Simulation summary

Calculations on the gas-phase dissociative ionization e⁻ + Mo(C4H6)(CO)3 → Mo(CO)3⁺ + 1,3-C4H6 + 2 e⁻ (ligand: butadiene) with PBE0-D3(BJ)//ωB97X-D3(BJ) (remark: not checked against measurements) yield an E_th (thermochemical, 0 K) of 10.40 eV.